First-principles data

AlScLa2S6 (P21/c), at 600 K by DFT (r2SCAN) → frequency at which the normalised accumulated lattice thermal conductivity reaches 50% 49 1/cm, frequency at which the normalised accumulated lattice thermal conductivity reaches 90% 238 1/cm
PbSr4I4 (C2/m), at 300 K by r2SCAN+rVV10 → frequency at which the normalised accumulated lattice thermal conductivity reaches 50% 22 1/cm, frequency at which the normalised accumulated lattice thermal conductivity reaches 90% 55 1/cm